Simulation summary

compound	case	theory	remark	result
hydroxylated wurtzite ZnO(10-10) bearing terminal OH, bridging OH and H2O at 3.0, 3.0 and 3.0 per nm² respectively	Al atom (in C4H10AlO; bonded to O and C, and to 2 O of the surface) of the adsorbed product of the step O-H* + AlMe2(OiPr) → O-AlMe(OiPr)* + CH4, surface concentration Γ = 0.75 nm⁻²	r2SCAN+rVV10	the product may have lower forms	d(Al–O) 1.76 Å; d(Al–C) 1.95 Å; shortest adsorbate–surface Al–O distance 1.79 Å; d_max(Al–O) to the surface 1.81 Å; z coordinate relative to the highest non-hydrogen atom of the slab without adsorbate 1.1 Å
clean α-quartz SiO2(0001), reconstructed with Si–O–Si bridges	Al atom (bonded to O and 2 C, and to O of the surface) of intact adsorbed AlMe2(OiPr), surface concentration Γ = 0.70 nm⁻²	r2SCAN+rVV10	-	d(Al–O) 1.81 Å; shortest Al–C bond 1.94 Å; largest bonded Al–C distance 1.95 Å; distance from adsorbate Al to the bonded surface O atom 1.96 Å; z coordinate relative to the highest non-hydrogen atom of the slab without adsorbate 2.0 Å
bare Ta(110)	Al atom (in C5H12AlO; bonded to O and 2 C, and to 2 Ta of the surface) of reacted AlMe2(OiPr) (split into C5H12AlO (on Ta) and H (on Ta)), coverage 0.81 per nm²	r2SCAN+rVV10	other products may be lower	d(Al–O) 1.90 Å; shortest Al–C bond 1.96 Å; largest bonded Al–C distance 2.23 Å; shortest adsorbate–surface Al–Ta distance 2.64 Å; d_max(Al–Ta) to the surface 3.10 Å; z coordinate relative to the highest non-hydrogen atom of the slab without adsorbate 2.3 Å